Calculated properties

Within r²SCAN+rVV10, Ti14V8SiCH3Se42 in P3 is found to have a volumetric mass density of 5.01 g cm⁻³, an energy relative to competing phases of 66 meV atom⁻¹, a cohesive energy per atom of 4.55 eV per atom and a N(EF) of 0.34 per eV per atom. Within DFT-r2SCAN, Ni2CuAl in P4/mmm is found to have a volumetric mass density of 7.68 g cm⁻³, an energy relative to competing phases of 6 meV atom⁻¹, a cohesive energy per atom of 4.58 eV per atom and a N(EF) of 0.28 per eV per atom. Within DFT-r2SCAN, KCaReO5 in P4/nmm is found to have a volumetric mass density of 3.95 g cm⁻³, an energy relative to competing phases of -1 meV atom⁻¹ and a cohesive energy per atom of 5.43 eV per atom. Be2GeCN4 in I-4 was studied in DFT-r2SCAN, where its volumetric mass density equals 4.31 g cm⁻³, its energy relative to competing phases equals 168 meV atom⁻¹ and its cohesive energy per atom equals 5.28 eV per atom. Ta6W5SnSb in P4mm was studied in DFT-PBEsol, where its volumetric mass density equals 15.91 g cm⁻³, its energy relative to competing phases equals 65 meV atom⁻¹ and its N(EF) equals 0.59 per eV per atom. Within DFT-r2SCAN, Mn2Co in I4/mmm is found to have a volumetric mass density of 7.44 g cm⁻³, a cohesive energy per atom of 3.94 eV per atom and a N(EF) of 0.15 per eV per atom. Within DFT-r2SCAN, NiSiP in P213 is found to have a volumetric mass density of 4.67 g cm⁻³, an energy relative to competing phases of 267 meV atom⁻¹, a cohesive energy per atom of 4.37 eV per atom and a N(EF) of 0.59 per eV per atom. Within r²SCAN+rVV10, HgZn2Te3 in Imm2 is found to have a volumetric mass density of 6.57 g cm⁻³, an energy relative to competing phases of 5 meV atom⁻¹ and a cohesive energy per atom of 2.34 eV per atom.